Computed values

Fe$_3$CoB$_2$ [Fmm2], +1.6% uniaxial strain along [010] / PBE / mean density of states in a window of roughly ±0.2 eV centred on E$_F$ 0.757 states/eV per atom / electron spin polarization in an energy window around E$_F$ -19.38 % / maximum spin magnetic moment on a single atom 1.994 Bohr magnetons / elastic strain energy 2.600 meV/atom / σ (uniaxial, tension positive) 5.363 GPa
Cu$_2$In [P6$_3$/mmc], on the lattice of Au2In / PBEsol / mean density of states in a window of roughly ±0.2 eV centred on E$_F$ 0.287 states/eV per atom
Li$_2$Ga$_2$S$_3$Te, nanosheet / PBE (remark: doubtful) / mean density of states in a window of roughly ±0.2 eV centred on E$_F$ 0.357 states/eV per atom
HfZr$_2$TiN$_4$ [Pmm2], -2% biaxial strain in the (001) plane / PBEsol / mean density of states in a window of roughly ±0.2 eV centred on E$_F$ 0.248 states/eV per atom / elastic strain energy 17.51 meV/atom / average in-plane stress (tensile positive) -12.93 GPa